First-principles data

According to PET-OMAD-S (machine-learned potential), intermetallic SrZrPd2Bi2 [R3m, #160] ([1-100] axis strained uniaxially by -1%) has a cell volume per atom of 24.7 Å^3/atom.